First-principles data

Q: What does r2SCAN+rVV10 give for the reaction O-H* + MoO2Cl2 → O-MoO2Cl* + HCl at a full inhibitor layer of 1,2,4-triazole (bound by triazole + OH* → C2H2N3* + H2O; 3.4 per nm²), less one molecule per cell, on amorphous SiO2 with 4.1 OH/nm² (cell footprint 1.45 nm²) (remark: not checked against measurements; one patch of a glass that a learned potential made; the slab has a lower form)?
A: The TS energy relative to separated reactants is -0.18 eV, the activation barrier relative to the adsorbed state is 0.91 eV and the ΔE_rxn (separated reactants → separated products) is 0.09 eV.